crystal & symmetry & theory & result \\
\hline
Hf$_{2}$ZrS & Cmcm & r2SCAN & unscreened plasma energy of free electrons 2.97 eV; least unscreened plasma energy over polarisations 2.56 eV; lowest plasmon 19.24 eV; plasmonic quality −ε1/ε2 at 633 nm 0.04; sunlight absorbed by an opaque piece 42 %; daylight through a 10 nm film 21 % \\
Sr$_{2}$Pd$_{3}$Si$_{2}$ & C2/m & r2SCAN & unscreened plasma energy of free electrons 3.26 eV; least unscreened plasma energy over polarisations 0.85 eV; lowest plasmon 12.67 eV; plasmonic quality −ε1/ε2 at 633 nm 0.14; sunlight absorbed by an opaque piece 47 %; daylight through a 10 nm film 41 % \\
Sc$_{6}$SbAs$_{2}$Se$_{3}$ & C2/m & r2SCAN & unscreened plasma energy of free electrons 3.64 eV; least unscreened plasma energy over polarisations 2.99 eV; lowest plasmon 17.63 eV; sunlight absorbed by an opaque piece 59 %; daylight through a 10 nm film 49 %; width of hyperbolic range 0.00 eV \\
Ba2RhC2 & P-3m1 & r2SCAN & unscreened plasma energy of free electrons 3.18 eV; least unscreened plasma energy over polarisations 2.24 eV; lowest plasmon 1.15 eV; width of clear window above plasmon 0.00 eV; sunlight absorbed by an opaque piece 64 %; daylight through a 10 nm film 42 % \\
CsCu$_{2}$Se$_{2}$ & I4/mmm & r2SCAN & unscreened plasma energy of free electrons 2.48 eV; least unscreened plasma energy over polarisations 1.04 eV; lowest plasmon 1.35 eV; width of clear window above plasmon 0.55 eV; sunlight absorbed by an opaque piece 72 %; daylight through a 10 nm film 73 % \\
BaIr$_{2}$Zn$_{5}$ & Immm & r2SCAN & unscreened plasma energy of free electrons 4.20 eV; least unscreened plasma energy over polarisations 3.34 eV; lowest plasmon 11.12 eV; plasmonic quality −ε1/ε2 at 633 nm 0.20; sunlight absorbed by an opaque piece 40 %; daylight through a 10 nm film 27 % \\
Rh$_{2}$ZrSn & I4/mmm & r2SCAN & unscreened plasma energy of free electrons 2.85 eV; least unscreened plasma energy over polarisations 2.01 eV; lowest plasmon 14.33 eV; sunlight absorbed by an opaque piece 49 %; daylight through a 10 nm film 16 %; width of hyperbolic range 0.02 eV \\
Sc2Pt4AlSn & Amm2 & r2SCAN & unscreened plasma energy of free electrons 3.38 eV; least unscreened plasma energy over polarisations 2.51 eV; lowest plasmon 11.96 eV; sunlight absorbed by an opaque piece 47 %; daylight through a 10 nm film 27 %; width of hyperbolic range 0.18 eV \\
Ca3Rh2As4 & C2/m & r2SCAN & unscreened plasma energy of free electrons 2.51 eV; least unscreened plasma energy over polarisations 0.93 eV; lowest plasmon 15.96 eV; plasmonic quality −ε1/ε2 at 633 nm 0.05; sunlight absorbed by an opaque piece 50 %; daylight through a 10 nm film 35 % \\
Sr$_{5}$Ir$_{2}$Ga$_{5}$ & C2/m & r2SCAN & unscreened plasma energy of free electrons 2.83 eV; least unscreened plasma energy over polarisations 1.81 eV; lowest plasmon 11.24 eV; plasmonic quality −ε1/ε2 at 633 nm 0.48; sunlight absorbed by an opaque piece 40 %; daylight through a 10 nm film 42 % \\
Hf$_{2}$PtCu$_{3}$ & P4mm & r2SCAN & unscreened plasma energy of free electrons 3.50 eV; least unscreened plasma energy over polarisations 2.10 eV; lowest plasmon 12.47 eV; sunlight absorbed by an opaque piece 51 %; daylight through a 10 nm film 25 %; width of hyperbolic range 0.00 eV \\
PaTcIn & C2/m & r2SCAN & unscreened plasma energy of free electrons 2.50 eV; least unscreened plasma energy over polarisations 2.19 eV; lowest plasmon 16.58 eV; sunlight absorbed by an opaque piece 46 %; daylight through a 10 nm film 20 %; width of hyperbolic range 0.00 eV \\